1. monoclinic SnAg₃F₇ (Cm, monoclinic), pressure: 2 GPa: DFT-PBEsol calculated band gap 0.6 eV